SOGGA run on CdZnSrF6 (space group P312) finished: ε_∞ (isotropic average) = 2.334, polarization-averaged long-wavelength refractive index = 1.528, birefringence (n_e − n_o) = -0.043
GGA-PBEsol run on CdPb7Te8 (space group Pmmm) (remark: doubtful) finished: ε_∞ (isotropic average) = 29.98, polarization-averaged long-wavelength refractive index = 5.475